Calculated properties

Al3NAs2 in I-4m2, +1.5% biaxial strain in the (001) plane by PBEsol → strain energy 3.341 meV/atom, mean biaxial stress (tension positive) 2.022 GPa
hafnium tin oxide HfSnO4 in Cmmm, -2.25% biaxial strain in the (100) plane, other dimensions held by PET-MAD-S 1.6 (machine-learned potential) → strain energy 24.39 meV/atom, mean biaxial stress (tension positive) -14.89 GPa
calcium lead tin telluride CaPb2SnTe4 in P2/m, +1.2% uniaxial strain along [001] by optPBE-vdW → strain energy 0.657 meV/atom, axial stress under uniaxial loading (tensile positive) 0.513 GPa
AlBAs2 in P-4m2, -1.5% biaxial strain in the (001) plane by PET-MAD-S 1.6 (machine-learned potential) → strain energy 4.603 meV/atom, mean biaxial stress (tension positive) -2.772 GPa
ordered Mg0.25Zn0.25Cd0.5Te in Cm, +1.5% biaxial strain in the (010) plane by r2SCAN → strain energy 3.362 meV/atom, mean biaxial stress (tension positive) 1.076 GPa
In4GaP2Sb3 in R3m, +2.4% biaxial strain in the (0001) plane by PET-OMat-S (machine-learned potential) → strain energy 9.442 meV/atom, mean biaxial stress (tension positive) 1.989 GPa
ordered In0.25Ga0.25Al0.5N in P-42m, +2% biaxial strain in the (001) plane by PET-OMat-S (machine-learned potential) → strain energy 6.886 meV/atom, mean biaxial stress (tension positive) 4.427 GPa
CsLiSnBr4Cl2 in C2, -3% biaxial strain in the (001) plane by WC → strain energy 4.162 meV/atom, mean biaxial stress (tension positive) -0.670 GPa